Computed values

r2SCAN run on CdAlON (space group Pca21) finished: formation energy = -1.47 eV per atom
r2SCAN run on Pr2Pd2O7 (space group Fd-3m, no. 227) finished: formation energy = -2.00 eV per atom
r2SCAN run on Li13Ni9O22 (space group P-1) finished: formation energy = -1.60 eV per atom
r2SCAN run on Cu3Au4Al (space group I4/mmm, no. 139) finished: formation energy = -0.16 eV per atom
r2SCAN run on SrPd6Sb4 (space group P-6m2) finished: formation energy = -0.58 eV per atom
r2SCAN run on Lu2W3O12 (space group Pbcn, no. 60) finished: formation energy = -2.83 eV per atom
r2SCAN run on Co4OsAl (space group C2/m, no. 12) finished: formation energy = -0.05 eV per atom
r2SCAN+rVV10 run on MgHgSn2As4 (space group I-4, no. 82) finished: formation energy = -0.22 eV per atom
r2SCAN+rVV10 run on Au3HfTe4 (space group P-43m, no. 215) finished: formation energy = -0.35 eV per atom
r2SCAN+rVV10 run on TlHP2O7 (space group P21/c, no. 14) finished: formation energy = -1.87 eV per atom
r2SCAN+rVV10 run on ZnAlPS (space group Pmn21, no. 31) finished: formation energy = -0.86 eV per atom
r2SCAN+rVV10 run on kesterite Cu2ZnSnSe4 finished: formation energy = -0.46 eV per atom [experiment: formation enthalpy = -391.91 kJ/mol (298 K, calorimetry from elements)]
r2SCAN run on Ag24NiSb7O32 (space group C2, no. 5) finished: formation energy = -0.72 eV per atom
r2SCAN run on ZrOTe (space group P4/nmm, no. 129) finished: formation energy = -2.37 eV per atom
r2SCAN run on Ni47Cu16Sn (space group I4/mmm) finished: formation energy = 0.06 eV per atom
PBE0 run on monoclinic Y4Al2O9 finished: formation energy = -3.56 eV per atom
r2SCAN run on Li7Ti11O24 (space group C2/m, no. 12) finished: formation energy = -3.08 eV per atom
r2SCAN run on CaMg8Cu4 (space group I4/mmm, no. 139) finished: formation energy = -0.06 eV per atom
r2SCAN run on Zr16GaSi7 (space group I422, no. 97) finished: formation energy = -0.79 eV per atom
r2SCAN run on BaCu9Ga4 (space group I4/mcm, no. 140) finished: formation energy = -0.19 eV per atom
r2SCAN+rVV10 run on Cu19Sn16 (space group P1, no. 1) finished: formation energy = -0.01 eV per atom
r2SCAN+rVV10 run on Ca2Zn5Ge (space group Cmcm, no. 63) finished: formation energy = -0.36 eV per atom
r2SCANh run on In3AsSe3 (space group R3m, no. 160) finished: formation energy = -0.64 eV per atom
r2SCAN+rVV10 run on Bi2GaSe4 (space group R-3m, no. 166) finished: formation energy = -0.38 eV per atom